Computed values

When berndtite (stannic sulfide) (P-3m1) is calculated with PBE+D3(BJ), the total energy with respect to the Fd-3m structure is -5.18 meV atom⁻¹.